Computed values

- Ga vacancy (V_Ga) near the heterojunction of pseudomorphic Al$_{0.5}$Ga$_{0.5}$N with GaN(0001), 6.2 Å into the GaN from interface 1 (Ga-face (0001) GaN against Al$_{0.5}$Ga$_{0.5}$N), site bonded to 4 N: HSE (remark: one site in one model; a metastable level; the defect moves or rebonds away from this site; a broken-symmetry spin state; this method missed its lab check; includes rebonding) vertical transition level relative to the valence band maximum of GaN, q = +2 → +1 2.00 eV, energy gained by relaxing the defect in charge state +1 from the geometry of charge state +2 1.03 eV, mass-weighted atomic displacement on charge capture or emission, ΔQ (+2/+1) 12.0 amu^½ Å
- V_Ga near the interface of Al$_{2}$SiO$_{5}$ with the (0001) face of GaN, 3.5 Å into the GaN from interface 1 (Ga-face (0001) GaN against Al$_{2}$SiO$_{5}$), site bonded to 4 N: HSE (remark: one site in one model; a metastable level; this method missed its lab check) vertical transition level relative to the valence band maximum of GaN, q = -1 → -2 2.51 eV, energy gained by relaxing the defect in charge state -2 from the geometry of charge state -1 0.64 eV, vertical transition level relative to the valence band maximum of GaN, q = -2 → -1 1.30 eV, energy gained by relaxing the defect in charge state -1 from the geometry of charge state -2 0.57 eV, mass-weighted atomic displacement on charge capture or emission, ΔQ (-1/-2) 1.9 amu^½ Å
- N_O near the SiO$_{2}$/GaN polar-face interfaces, interface 2, GaN (000$\bar{1}$) (N face)/amorphous SiO$_{2}$, d = 2.6 Å into the SiO$_{2}$, site bonded to 2 Si atoms: HSE (remark: one site in one model; includes a wider rearrangement of the stack; not converged with the cell's size; this method missed its lab check; includes rebonding) vertical transition level relative to the valence band maximum of GaN, q = +2 → +1 2.50 eV, energy gained by relaxing the defect in charge state +1 from the geometry of charge state +2 1.79 eV, mass-weighted atomic displacement on charge capture or emission, ΔQ (+2/+1) 13.9 amu^½ Å
- N on O's site near the interface of Al2O3 on GaN(0001), 1.8 Å into the amorphous Al2O3 from interface 2, the N face, (000-1), of GaN against Al2O3, at a site bonded to 3 Al: HSE (remark: one site in one model; one charge is only metastable; the glass itself may hold the carrier; a lower electronic state wasn't relaxed; includes a wider rearrangement of the stack; this method missed its lab check; includes rebonding) vertical transition level relative to the valence band maximum of GaN, q = +3 → +2 1.41 eV, energy gained by relaxing the defect in charge state +2 from the geometry of charge state +3 1.80 eV, mass-weighted atomic displacement on charge capture or emission, ΔQ (+3/+2) 6.2 amu^½ Å
- oxygen vacancy near the HfO$_{2}$/GaN(0001) interface, interface 2, GaN (000$\bar{1}$) (N face)/amorphous HfO$_{2}$, d = 1.5 Å into the HfO$_{2}$, site bonded to 3 Hf atoms: HSE (remark: one site in one model; the glass itself may hold the carrier; a nearby site is lower; a lower state of another sort isn't counted; the defect moves or rebonds away from this site; a lower structure may be missing; this method missed its lab check; includes rebonding) vertical transition level relative to the valence band maximum of GaN, q = +1 → +2 1.11 eV, mass-weighted atomic displacement on charge capture or emission, ΔQ (+2/+1) 16.6 amu^½ Å